Ca2TaWO6 [P2_1/c, no. 14] (T/K = 600) was studied in r2SCAN+U, where its lattice heat conductivity equals 3.2 W/m-K, its κ_lat without phonon-isotope scattering equals 3.2 W/m-K, its κ_lat (grain size 100 nm) equals 2.7 W/m-K, its phononic thermal diffusivity equals 1.0 mm²/s, its ρc_v equals 3.16 MJ/(m³ K) and its anharmonic phonon line width in % of frequency (heat-capacity-weighted average) equals 4.7.